rev-vdW-DF2//r²SCAN+rVV10 gives the reaction Ru(cymene)(chd) → Ru(cymene)* + chd (Ru(cymene)(chd) = (1,3-cyclohexadiene)(p-cymene)ruthenium) on amorphous MoO<sub>3</sub> with an OH density of 4.1 nm⁻², as a model of native Mo oxide (A = 1.46 nm² per cell) (remark: r2SCAN+rVV10 missed its lab check on barriers; a lower path may exist; from a constrained structure, not a true saddle; its electronic state is in doubt; one patch of a glass that a learned potential made) an activation barrier (from the adsorbed state) of 1.64 eV and a transition-state energy (relative to the separated reactants) of 0.05 eV.